Calculated properties

r²SCAN on r²SCAN+rVV10 geometries predicts that a surface Zr atom (bonded to 6 O, and to O of the adsorbate; 1.2 Å below the adsorbate-free surface's top heavy atom) beside intact adsorbed Hf(MeCp)2Me(OMe) on hydroxylated m-ZrO2(-111) at a bridging OH coverage of 4.5 nm⁻² (adsorbate coverage of 0.75 per nm²) has a ground-state Bader charge of Zr of 2.71 e and a QTAIM charge of Zr in the presence of the core hole, including the hole's charge of 2.74 e.